Relaxed structures from a DFT study of N on O's site next to a vacancy of O in Y2O3 (Ia-3)

They can include metastable forms, forms that only their symmetry keeps from distorting, and reference structures, such as a clean host or a free molecule. Many lattices were held, and may come from another functional. Learned potentials proposed many of the starting structures, and made any amorphous part.

A supercell with the defect (1 N, 94 O and 64 Y atoms, net moment 1 μB), relaxed in HSE06:
159
Lattice="0 -10.6089 -10.6089 -10.6089 10.6089 0 10.6089 0 -10.6089" pbc="T T T"
O 6.793 -6.68 -20.173
O 9.566 -9.121 -19.837
O 1.379 -1.042 -19.731
Y 7.609 -5.304 -18.567
Y -2.314 -0.007 -18.586
Y 5.316 -2.645 -18.218
Y 0.002 2.669 -18.233
O 9.227 -6.35 -17.404
O 3.923 -4.266 -17.397
O 1.355 1.045 -17.4
O 6.351 -6.792 -17.29
O 1.052 -3.818 -17.299
O -1.045 -1.476 -17.297
O 6.794 -3.923 -16.958
O -1.507 1.389 -16.965
O 3.79 -1.395 -16.935
Y 2.702 -3.071 -15.963
Y 7.949 -7.595 -15.908
Y 5.321 -5.314 -15.904
Y -2.652 -2.318 -15.915
Y 5.3 -0.001 -15.898
Y -0.093 0.075 -15.946
Y 2.648 2.282 -15.901
O 3.814 -6.676 -14.867
O -1.535 -3.957 -14.871
O 9.12 -3.927 -14.87
O -3.804 1.381 -14.87
O 4.273 -3.817 -14.545
O -4.247 -1.492 -14.534
O 6.355 -1.49 -14.533
O 1.042 1.411 -14.52
O -1.034 3.804 -14.536
O 3.929 -9.563 -14.424
O 6.691 -6.351 -14.421
O 1.385 -4.182 -14.443
O -1.349 -1.05 -14.445
O 3.937 1.057 -14.426
Y 5.301 -7.959 -13.606
Y -0.056 -2.687 -13.508
Y -2.331 -5.329 -13.26
Y 2.998 -5.282 -13.257
Y -2.993 0.001 -13.258
Y 7.613 0.001 -13.259
Y -2.296 5.306 -13.257
Y 2.342 0.063 -13.113
Y 0.002 -7.957 -12.915
Y -5.305 -2.652 -12.916
Y 5.315 -2.644 -12.908
Y -0.006 2.65 -12.902
O 1.377 -6.335 -12.111
O -3.942 -4.265 -12.096
O 6.696 -4.263 -12.1
N 1.079 -1.474 -12.069
O -6.685 -1.045 -12.098
O 3.992 -1.016 -12.083
O -1.392 1.062 -12.106
O 1.379 4.272 -12.098
O 4.256 -6.79 -11.996
O -1.097 -3.857 -11.983
O -4.266 1.482 -11.992
O 6.359 1.495 -11.987
O 4.26 3.819 -11.986
O -1.039 6.794 -11.99
O 1.492 -9.225 -11.656
O -1.488 -6.697 -11.653
O 3.836 -3.926 -11.666
O -3.814 -1.382 -11.656
O 6.819 -1.382 -11.65
O -1.486 3.926 -11.652
O 1.488 1.434 -11.619
Y 2.655 -7.605 -10.615
Y -0.002 -5.306 -10.604
Y 5.307 -5.303 -10.612
Y -2.664 -3.002 -10.598
Y -7.957 -2.302 -10.61
Y 2.628 -2.306 -10.642
Y 0.011 -0.05 -10.645
Y -5.306 0.001 -10.608
Y 5.322 -0.007 -10.59
Y -2.647 2.299 -10.603
Y 7.959 2.307 -10.61
Y 2.656 3.023 -10.593
Y -0.001 5.309 -10.609
Y -2.648 7.604 -10.609
O 1.486 -3.941 -9.558
O -1.506 -1.39 -9.554
O -6.805 1.378 -9.564
O 3.822 1.392 -9.567
O -3.818 3.92 -9.564
O 1.49 6.689 -9.563
O -1.487 9.228 -9.565
O 1.044 -6.799 -9.235
O -4.267 -3.811 -9.222
O -6.353 -1.488 -9.217
O 4.275 -1.471 -9.215
O -1.062 1.5 -9.218
O 1.043 3.827 -9.22
O -4.258 6.793 -9.231
O -1.385 -4.266 -9.119
O 1.377 -1.05 -9.096
O -3.933 1.04 -9.119
O 6.693 1.057 -9.109
O -6.686 4.257 -9.123
O 3.925 4.271 -9.106
O -1.377 6.352 -9.113
Y 0.003 -2.651 -8.308
Y -5.309 2.648 -8.306
Y 5.304 2.654 -8.303
Y 0.003 7.963 -8.305
Y 2.306 -5.303 -7.958
Y -7.62 -0.002 -7.952
Y -2.3 0.003 -7.962
Y 3.001 -0.003 -7.965
Y -3.004 5.302 -7.959
Y 2.289 5.295 -7.962
Y -0.007 2.647 -7.609
Y -5.31 7.959 -7.613
O -3.933 -1.044 -6.794
O 1.384 1.052 -6.791
O -1.383 4.265 -6.79
O -6.688 6.348 -6.796
O -3.921 9.562 -6.797
O 1.044 -3.818 -6.683
O -1.045 -1.489 -6.683
O -6.364 1.479 -6.685
O 4.266 1.494 -6.683
O -4.265 3.808 -6.688
O -3.821 6.681 -6.355
O 3.817 -1.379 -6.342
O -1.488 1.381 -6.342
O -9.121 3.914 -6.348
O 1.485 3.933 -6.338
Y -2.648 -2.301 -5.304
Y 0.004 0 -5.308
Y 5.308 0 -5.308
Y 2.652 2.307 -5.306
Y -2.654 2.997 -5.308
Y -10.603 5.305 -5.306
Y -5.312 5.3 -5.31
Y -0.017 5.314 -5.299
Y -7.956 7.609 -5.307
O 1.492 -1.381 -4.259
O -3.814 1.377 -4.262
O -6.807 3.92 -4.26
O 1.049 1.489 -3.923
O -1.045 3.81 -3.924
O -6.347 6.794 -3.926
O -1.377 -1.045 -3.815
O -3.936 4.249 -3.821
O -9.228 6.35 -3.817
Y 0.003 -2.65 -3.003
Y -5.304 2.65 -2.998
Y 2.305 0.001 -2.655
Y -7.609 5.306 -2.654
O -1.375 1.043 -1.49
O -9.563 9.121 -1.382
O -6.799 6.688 -1.044
Y 0.002 0.003 -0.005
Y -5.309 5.308 0
